Within LDA, Rh2CoNiTiAl3 (Amm2, orthorhombic) (remark: doubtful: it includes the strain energy of another functional's geometry) is found to have a mixing energy relative to Rh2CoNiAl4 and Rh2CoNiTi4 in the P4/mmm structure of -30.40 meV atom⁻¹.